Computed values

Task: estimate the r2SCAN+rVV10 result for TaCl₅(ads) on bare β-phase Si₃N₄(0001) (molecular adsorption, coverage 0.67 nm⁻²) (remark: not checked against measurements; partly dissociated, with a bond stretched by over 18%; the surface is metastable, as it has a lower form).
Answer: E_ads (negative for stable adsorption) -4.55 eV

Q: What does r2SCAN give for a Zn atom (bonded to 4 O; 3.76 Å from the defect) at interstitial H (charge -1; as H on metal; nearest metals Zn at 1.6 Å, Zn at 2.0 Å, Zn at 3.2 Å, Ga at 3.2 Å and Zn at 3.5 Å) in amorphous gallium zinc oxide with an atomic Ga:Zn ratio of 1:1 (remark: not checked against measurements; a learned potential made the glass; usually not the lowest form at this charge; without the cell's charged background, about 0.2 eV higher per unit of positive charge; with the core hole its sign may differ)?
A: The Zn 1s binding energy shift in the initial-state approximation, relative to the Zn mean in the pristine film is 0.12 eV and the ΔEB(Zn 1s, initial state) with respect to the same site in the defect-free cell is -0.05 eV.

Task: estimate the r2SCAN result for interstitial oxygen near the HfSiO₄/Si(001) heterointerface (0.8 Å into the amorphous HfSiO4 from interface 2, the lower (001) face of Si against HfSiO4, bonded to 2 Hf at charge 0, bonded to 1 Hf + 1 Si at charge -2, Fermi level at the VBM of Si, against O2 molecules) (remark: one site in one model; includes a wider rearrangement of the stack; the defect moves or rebonds away from this site; not checked against measurements).
Answer: formation energy for a defect charge of 0 -2.61 eV

Task: estimate the r2SCAN result for an O atom (bonded to 2 In and 2 Zn; to 2 In and 1 Zn without the defect; 3.54 Å from the defect) at interstitial H (charge +1; as a hydroxyl; nearest metals Zn at 2.4 Å, In at 2.6 Å, In at 2.8 Å, In at 2.8 Å and In at 3.4 Å) in amorphous indium zinc oxide with an atomic In:Zn ratio of 2:1 (remark: such values missed their lab check; a learned potential made the glass; includes a lasting rearrangement of the glass).
Answer: ¹⁷O quadrupole coupling C_Q (eQV_zz/h) 2.55 MHz and quadrupole asymmetry parameter η 0.32

Task: estimate the r2SCAN+rVV10 result for the band of the bend of SiH bonded to Ge and two Si (mixed with the bend of SiH bonded to three Si; 2 modes per cell) at the reacting site before the step H* + H* → H2(g) (at the two atoms of one dimer (Si-H and Si-H)) on otherwise clean Si0.75Ge0.25(001)-2×1 (2.4 nm² supercell).
Answer: participation of the named motion in the band 70 %

Task: estimate the r2SCAN+rVV10 result for the reaction Si-O + HCl → Si-Cl + H-O of one molecule with one Si-O bond in amorphous Si₄₀O₇₀ (SiOₓ, x = 1.75) (one representative site, d(Si–O) = 1.62 Å, ∠Si–O–Si = 127°, attacked Si bound to 4 O, leaving O to 2 Si) (remark: not checked against measurements; the glass is a bond-switching model).
Answer: energy of the pre-reaction complex relative to the gas-phase molecule and the bare glass -0.23 eV

Task: estimate the r2SCAN with HSE06 band edges result for a nickel interstitial defect (Niᵢ) in Si₂CN₄ (Aea2) (remark: a lower state may be missing).
Answer: most positive thermodynamically stable charge state 2 e

Task: estimate the r2SCAN result for an O atom (bonded to 4 Zn; 2.51 Å from the defect) at interstitial H (charge +1; as a hydroxyl; nearest metals In at 2.5 Å, Zn at 2.6 Å, In at 2.6 Å, Zn at 2.7 Å and Zn at 2.8 Å) in amorphous mixed oxide of indium, gallium and zinc in the atomic proportions 2:1:3 (remark: such values missed their lab check; a learned potential made the glass).
Answer: ¹⁷O quadrupole coupling C_Q (eQV_zz/h) -2.26 MHz and quadrupole asymmetry parameter η 0.75

Q: What does RPBE on rescaled r2SCAN geometries give for a free-standing (110) slab, 0.7 nm thick, of Nb (Im3̄m) (slab of 3 atomic layers, ordered F adlayer (6.4 atoms/nm²) on the top surface, 300 K, transport along [001]) (remark: not checked against measurements)?
A: The Sharvin conductance per unit width with EF shifted by -0.2 eV is 12.6 G₀/nm, the Sharvin conductance per unit width with EF shifted by -0.1 eV is 12.3 G₀/nm, the Sharvin conductance per unit width with EF shifted by +0.1 eV is 11.5 G₀/nm and the Sharvin conductance per unit width with EF shifted by +0.2 eV is 11.3 G₀/nm.

Q: What does HSE06 give for a hydrogen interstitial defect paired with vanadium replacing silicon in 4H-SiC (4H polytype, charge -1, spin 1/2, on the hexagonal site of Si, about Cs symmetry, nucleus: Si with 4 C at 1.87 to 1.92 Å and 1 H at 1.92 Å, 2.98 Å from the atom with the most spin, mean of 2 alike) (remark: a mean over unlike nuclei or directions)?
A: The atomic spin population (Voronoi partitioning) is 0.007 electrons, the integrated s spin density inside the atomic PAW sphere is 0.003 electrons and the atomic p spin population ρp (PAW sphere) is 0.004 electrons.

Q: What does r2SCAN ΔSCF on r2SCAN+rVV10 geometries give for an O atom (bonded to 2 O) of intact adsorbed O3 on fluorinated monoclinic HfO₂(1̄11) surface (18.3 F/nm²) (adsorption density 0.76 nm⁻²) (remark: its lab check passed, but had no case like this; the surface is metastable, as it has a lower form; functionals disagree widely)?
A: The initial-state O 1s chemical shift referenced to the substrate signal is 7.59 eV.

Task: estimate the r2SCAN on r2SCAN+rVV10 geometries result for a surface O atom (bonded to Mg, and to C of the adsorbate; 2.2 Å above the adsorbate-free surface's top heavy atom) beside reacted hexafluorobutadiene (split into C4F5 (on Mg and O) and F (on Mg)) on clean (100)-oriented MgO surface (adsorption density 0.71 nm⁻²) (remark: other products may be lower).
Answer: O Bader charge (ground state) -1.29 e and final-state partial charge on O from Bader analysis, including the charge of the core hole -0.73 e

Q: What does harmonic transition-state theory on RPBE//rev-vdW-DF2 give for NiCl₂* → NiCl* + Cl* on Si-terminated NiSi₂(111) with 15.6 Si/nm² preadsorbed (1.15 nm² surface supercell) (remark: an adsorbed state may be short-lived)?
A: The base-10 logarithm of the per-site reverse rate constant in s⁻¹ at 300 °C and unit coverages is 8.6.

Q: What does r2SCAN give for iridium replacing gallium (Ir_{Ga}) in GaP (lowest-energy configuration for each charge state) (remark: the spin is unsure; not checked against measurements)?
A: The isotropic elastic dipole in charge state -1 with the Fermi level at the VBM (positive for lattice expansion) is -1.7 eV.

Q: What does B3LYP-D4/C-PCM give for the third intermediate in the aqueous cleavage of the Ti-N bond of Ti(OH)3-NHTi(OH)3 (a cluster model of the oxidised surface of a nitride of Ti) by HO2⁻ (keeping its O-O bond) (3 further explicit waters, etchant at 1 mol/L, a path on which the metal first binds the new group; at this point: with the bond whole and a new group other than water on the metal)?
A: The interatomic distance r(Ti-N) for the bond to the departing group is 2.161 Å.

Q: What does PBEsol on HSE06 geometries give for iron replacing aluminum (Fe_{Al}) in AlN (charge +1, spin 2, about C3v symmetry, nucleus: Al with 4 N at 1.87 to 1.90 Å, 3.14 Å from the atom with the most spin, mean of 6 alike) (remark: the sign means little, as η is near 1)?
A: The quadrupole coupling constant CQ(²⁷Al) is -2.56 MHz.